DFT results

The (10-10) surface of Mg2LaAu4Zn [R-3m] (6.5 Å film) was studied in DFT-r2SCAN, where its work function equals 3.5 eV.